Simulation summary

RPBE//r2SCAN+rVV10 run on a-SiO2 surface, OH coverage 4.1 nm⁻², reaction O-H* + Si(nPr)Cl3 → O-SiCl3* + C3H8 (first ligand exchange), 1.45 nm² simulation cell (remark: r2SCAN+rVV10 missed its lab check on barriers; one patch of a glass that a learned potential made) finished: activation energy with respect to the adsorbed reactant = 2.02 eV, ETS − E(separated reactants) = 2.46 eV, Ea,rev (from adsorbed products) = 3.11 eV, overall energy barrier including desorption (largest rise from any state to a later one) = 2.46 eV
rev-vdW-DF2//r2SCAN+rVV10 run on 4H-SiC(000-1) with single-bilayer steps and hydrogen passivation everywhere but the reaction site, reaction C2H4(g) → C2H4* (addition to dangling bonds; one C atom bonds to each site) at an atom of a step's edge and a top atom bonded to it (bare Si and bare C), 2.62 nm² simulation cell (remark: r2SCAN+rVV10 missed its lab check on barriers) finished: activation energy with respect to the adsorbed reactant = 0.13 eV, ETS − E(separated reactants) = -0.19 eV, reverse reaction barrier = 2.09 eV, ΔE‡_overall, largest rise from any state to a subsequent one = 0.13 eV
HSE06-D3(BJ)//r2SCAN+rVV10 run on Si(111) whose top-layer Si atoms each carry one H, etch step (*Si)GeH2Cl → *SiCl + GeH2(g) (GeH2 leaving), in-plane supercell area: 1.15 nm2 (remark: r2SCAN+rVV10 missed its lab check on barriers; the products lie above the transition state; the saddle covers only part of the step) finished: energy barrier = 1.78 eV, overall barrier including desorption (largest rise from any state to a later one) = 2.07 eV
ωB97M-V//r2SCAN+rVV10 run on hydroxylated monoclinic HfO2(-111) slab with a terminal OH density of 2.3 nm⁻² and a bridging OH density of 2.3 nm⁻², reaction aniline → NHPh* + H* (by N-H scission), 1.31 nm² periodic slab model (remark: r2SCAN+rVV10 missed its lab check on barriers; the adsorbed and transition states count from slightly different forms of the surface; the reference surface relaxed to a lower form; the surface rearranged as it relaxed) finished: energy barrier with respect to the adsorbed state = 1.14 eV